First-principles data

trigonal AuNb<sub>2</sub>S<sub>4</sub> (#156) / r2SCAN+rVV10 / hyperbolic spectral bandwidth Δ(ħω): 0.37 eV / mean imaginary dielectric constant ε₂ due to interband transitions at wavelengths of 800 to 2500 nm: 2.4
Y2HfSi2 (P4/mbm) / r²SCAN / ρλ product along the least favorable axis: 23.2 ×10⁻¹⁶ Ω m² / spin polarization of the current: 15 %
tetragonal SrFeCoSi<sub>2</sub> (#119) / r²SCAN / plasma frequency ω<sub>p</sub>: 2.88 eV / Fermi velocity v<sub>F</sub> (rms): 3.67 ×10⁵ m/s / product of resistivity and mean free path: 24.1 ×10⁻¹⁶ Ω m² / lowest plasma frequency ω<sub>p</sub>: 2.79 eV / ω<sub>p</sub>,max: 3.07 eV / ρ<sub>0λ</sub> along the best axis: 23.4 ×10⁻¹⁶ Ω m²
Ba2Cu2PtO6 (Cm) / r2SCAN+U / V/N: 14 Å3/atom
triclinic C<sub>11</sub>H<sub>11</sub>N<sub>3</sub>S<sub>2</sub> (#2) / r2SCAN+rVV10 / n(S 3p) per atom summed over filled states: 4.1 / occupied S 3p band center relative to the valence band maximum: -2.56 eV
monoclinic TlMgTiCl<sub>6</sub> (#9) / r2SCAN+U+rVV10 / ΔE<sub>f</sub>: -1.8 eV/atom
monoclinic Sr<sub>3</sub>CrSn<sub>2</sub>O<sub>9</sub> (#12) / r2SCAN+U / ΔE to next VB (same spin): 0.02 eV
eta-Ti<sub>4</sub>Cu<sub>2</sub>O / r²SCAN / magnetic moment at the Cu site: 0.07 μ_B